r2SCAN+rVV10 shifted to the HSE06 gap predicts that monoclinic CsBaNbS4 (P21/m) has a direct absorption edge (α = 1 μm⁻¹) of 3.46 eV, a calculated absorption edge offset above E_g of 0.23 eV, a direct absorption edge (α = 10 μm⁻¹) of 3.60 eV, a linear absorption coefficient (direct transitions, 589 nm) of 0.00 per μm and an ideal solar cell efficiency for a 0.5 μm thick absorber with direct absorption only of 1.5 %. r2SCAN gives hexagonal Li8CrS6 (P63cm) an on-site magnetic moment m_Cr of 1.82 μ_B.